Task: estimate the PBEsol ΔSCF on r²SCAN+rVV10 geometries result for an F atom (bonded to Si of the surface; F-surface Si 1.60 Å) of reacted NF3 (split into N (on Si) and 3 × F (on Si)) on bare Si(100), with buckled dimers (p(2×2)) (coverage 0.85 per nm²) (remark: other products may be lower).
Answer: binding energy Eb of the fluorine 1s level with respect to the vacuum level of the surface without adsorbates (calibrated to one measured line) 690.40 eV

Task: estimate the PBEsol ΔSCF on r²SCAN+rVV10 geometries result for a surface F atom (bonded to Al, and to Si of the adsorbate; 0.1 Å below the adsorbate-free surface's top heavy atom) beside reacted SiF4 (split into F3Si (on Al, F and O) and F (on Al)) on amorphous Al2O3 with 7.2 F per nm² (coverage 0.90 per nm²) (remark: its lab check passed, but had no case like this; one small patch, and a learned potential made the glass; the surface is metastable, as it has a lower form; other products may be lower).
Answer: binding energy Eb of the fluorine 1s level with respect to the vacuum level of the surface without adsorbates (calibrated to one measured line) 693.10 eV

Q: What does r²SCAN ΔSCF on r²SCAN+rVV10 geometries give for an F atom (bonded to Hf of the surface) of intact adsorbed ClF3 on hydroxylated m-HfO2(-111) with terminal and bridging OH coverages of 2.3 and 2.3 nm⁻² (coverage 0.76 per nm²) (remark: its lab check passed, but had no case like this; partly dissociated, with a bond stretched by over 18%; at best metastable, as a reacted form is lower; less sure, as electrons probably drifted into a level that the hole pulls down)?
A: The binding energy Eb of the fluorine 1s level with respect to the vacuum level of the surface without adsorbates (calibrated to one measured line) is 689.45 eV.

Task: estimate the r²SCAN ΔSCF on r²SCAN+rVV10 geometries result for an F atom (in C4F6; bonded to C; F-C 1.31 Å; one of 3 alike) of reacted hexafluorobutadiene (turned into C5H3F6 (with CH3 from the slab, on Si)) on α-cristobalite SiO2(101) surface with 2.4 OSi(CH3)3 and 2.4 OH groups per nm² (coverage 0.61 per nm²) (remark: its lab check passed, but had no case like this; one of several forms of this termination; other products may be lower).
Answer: binding energy Eb of the fluorine 1s level with respect to the vacuum level of the surface without adsorbates (calibrated to one measured line) 693.10 eV

Task: estimate the r²SCAN ΔSCF on r²SCAN+rVV10 geometries result for an F atom (bonded to Ru of the surface; one of 2 alike) of reacted SF6 (split into F3S (with no bond to the surface) and 3 × F (on Ru)) on 0.25 ML O(hcp)/Ru(0001)-(2×2) (coverage 0.99 per nm²) (remark: its lab check passed, but had no case like this; other products may be lower).
Answer: binding energy of the F 1s photoemission line (zero at the Fermi level, calibrated using one measured line) 683.00 eV

Q: What does r²SCAN ΔSCF on HSE06 geometries give for an added F atom (bonded to 1 Si at 1.61 Å; 0.1 Å into the Si from the interface) at a Si dangling bond (backed by three Si, a centre of the Pb family) with added F (charge 0; 0.5 Å into the Si from the interface) in a stack of model 3 of the SiO2/Si(001) interface (remark: atoms' shifts narrowly missed their lab check; one small model of the interface)?
A: The F 1s binding energy relative to the Si valence band maximum, calibrated to one experimental peak is 685.24 eV.

Task: estimate the r²SCAN ΔSCF on r²SCAN+rVV10 geometries result for an F atom (in F5Mo; bonded to Mo; one of 3 alike) of the adsorbed product of the step MoF6 → MoF5* + F* on clean Ir(111) (coverage 0.98 per nm²) (remark: its lab check passed, but had no case like this; the product may have lower forms).
Answer: binding energy of the F 1s photoemission line (zero at the Fermi level, calibrated using one measured line) 683.63 eV

Q: What does r²SCAN ΔSCF on r²SCAN+rVV10 geometries give for an F atom (bonded to W; one of 6 alike) of gaseous tungsten hexafluoride (WF6) (isolated molecule) (remark: its lab check passed, but lacked some of these elements)?
A: The F 1s BE (vs. E_vac, one-point calibration to experiment) is 693.39 eV, the F 1s core-level shift with respect to H-bound F in gaseous HF is -0.92 eV, the F 1s XPS shift due to initial-state effects, relative to H-bound F in HF vapor is 1.59 eV and the final-state component ΔE_final of the F 1s shift from F bonded to H in HF gas is -2.51 eV.

Q: What does r²SCAN ΔSCF on r²SCAN+rVV10 geometries give for an F atom (in F5Mo; bonded to Mo; 4.0 Å above the adsorbate-free surface's top heavy atom) of reacted MoF6 (split into F5H2MoN (with NH2 from the slab, with no bond to the surface) and F (on Si)) on (0001)-oriented β-Si3N4 with surface concentrations of 6.0 × 10¹⁴ NH2/cm² and 6.0 × 10¹⁴ NH/cm² (coverage 0.67 per nm²) (remark: its lab check passed, but had no case like this; other products may be lower; less sure, as electrons probably drifted into a level that the hole pulls down; a charge-transfer final state, so the main line may lie higher)?
A: The binding energy Eb of the fluorine 1s level with respect to the vacuum level of the surface without adsorbates (calibrated to one measured line) is 688.42 eV.

Q: What does HSE06 ΔSCF on r²SCAN+rVV10 geometries give for an F atom (in F5W; bonded to W, and to Ga of the surface) of the adsorbed product of the step O-H* + WF6 → O-WF5* + HF on amorphous InGaZnO4 bearing 6.9 OH groups per square nanometer (coverage 0.86 per nm²) (remark: its lab check passed, but had no case like this; one small patch, and a learned potential made the glass; the surface is metastable, as it has a lower form; the product may have lower forms)?
A: The binding energy Eb of the fluorine 1s level with respect to the vacuum level of the surface without adsorbates (calibrated to one measured line) is 690.50 eV.

Q: What does r²SCAN ΔSCF on r²SCAN+rVV10 geometries give for an F atom (bonded to C; one of 6 alike) of intact adsorbed hexafluoroacetylacetone (enol) on O(2×1)/Mo(110) with threefold-hollow adsorption at θ_O = 0.5 (coverage 0.89 per nm²) (remark: its lab check passed, but had no case like this; at best metastable, as a reacted form is lower)?
A: The binding energy of the F 1s photoemission line (zero at the Fermi level, calibrated using one measured line) is 687.46 eV.

Q: What does RPBE ΔSCF on r²SCAN+rVV10 geometries give for an F atom (bonded to Mo; F-Mo 1.85 Å) of intact adsorbed MoF6 on clean NiAl(110) (coverage 1.08 per nm²) (remark: its lab check passed, but had no case like this; partly dissociated, with a bond stretched by over 18%)?
A: The binding energy of the F 1s photoemission line (zero at the Fermi level, calibrated using one measured line) is 683.86 eV.